According to DFT-r2SCAN, Rh$_2$CoSn (I4/mmm) has an unscreened free-electron (Drude) plasma energy of 4.64 eV, a lowest of the three principal unscreened plasma energies of 4.03 eV, an energy of the lowest-lying plasmon of 17.91 eV, an α$_s$ (opaque sample) of 46 %, a visible light transmission (VLT) through a 10 nm film of 26 % and a spectral width of the hyperbolic regime of 0.00 eV.
At the r2SCAN+U level, K4Fe2O5 (P21/c) shows an EFG V$_{zz}$ (Fe) of -4.62 ×10²¹ V/m² and an EFG asymmetry parameter η at the Fe site of 0.78.
According to DFT-r2SCAN, Sc2ZrPdCu2Al3 (Amm2) has an unscreened free-electron (Drude) plasma energy of 3.49 eV, a lowest of the three principal unscreened plasma energies of 3.16 eV, an energy of the lowest-lying plasmon of 14.90 eV, a plasmonic figure of merit −ε′/ε″ at 633 nm of 0.03, an α$_s$ (opaque sample) of 43 % and a visible light transmission (VLT) through a 10 nm film of 27 %.
According to r2SCAN+U+rVV10, CrSbBr$_6$ (C2) has a magnitude of m$_s$(Cr) with SOC of 2.89 μB.
At the r2SCAN+rVV10 level, HfGeTe (P4/nmm) shows a Hf 5d projected DOS at the Fermi level (states/eV per Hf atom) of 0.33, a Ge 4s projected DOS at the Fermi level (states/eV per Ge atom) of 0.022, a Ge 4p projected DOS at the Fermi level (states/eV per Ge atom) of 0.12, a Te 5s projected DOS at the Fermi level (states/eV per Te atom) of 0.007 and a Te 5p projected DOS at the Fermi level (states/eV per Te atom) of 0.074.
At the DFT-r2SCAN level, MoNi2Rh6 (C2/m) shows a plasma frequency of 4.16 eV, an rms band velocity at the Fermi level of 2.96 ×10⁵ m/s, a product of electrical resistivity ρ and carrier mean free path λ of 9.27 ×10⁻¹⁶ Ω m², a minimum plasma frequency of 3.94 eV, a largest principal value of ω$_p$ of 4.33 eV and an electrical resistivity times electron mean free path (ρ·λ) for transport along the best axis of 8.61 ×10⁻¹⁶ Ω m².
According to DFT-r2SCAN, copper germanide (Imm2) has a density of states at the Fermi energy of 0.25 per eV per atom.
According to DFT-r2SCAN, Sc$_4$PtGeO (Cmcm) has an interband ε$_2$ at 0.5 eV of 23, an interband ε$_2$ at 0.75 eV of 38, an interband ε$_2$ at 1 eV of 29, an interband ε$_2$ at 1.25 eV of 22, an interband ε$_2$ at 1.5 eV of 16 and an interband ε$_2$ at 2 eV of 17.